| Formula | Method | Remark | Hopping diffusion barrier in the easiest direction [eV] |
|---|---|---|---|
| isolated Ru adatom on Ru(0001) | r2SCAN+rVV10 | this method missed its lab check on barriers; functionals disagree on its spin | 0.437 |
| isolated Mo adatom on Cu(111) whose top layer contains Pb at a fraction of 1/4 | RPBE | not checked against measurements; the adatom is metastable, as it's lower once it enters or rearranges the surface; functionals disagree on its spin; the added element's arrangement is assumed | 0.518 |